Simulation summary

Formula, Functional, Mean Bader charge (V) [e], Mean Bader charge (As) [e]
beta-V4As3, r2SCAN meta-GGA, 0.99, -1.32